When Au6MgCu7 [Amm2] is calculated with DFT-HSE06 (remark: doubtful: it includes the strain energy of another functional's geometry), the Au3Mg4–Au3Cu4 mixing energy (I4/mmm endmembers as reference) is -3.930 meV/atom.
When Au6Mg5Cu3 [Amm2] is calculated with PET-MAD-S 1.6 (machine-learned potential) (remark: doubtful: the cell and its end members may not have kept one structure), the Au3Mg4–Au3Cu4 mixing energy (I4/mmm endmembers as reference) is -12.95 meV/atom.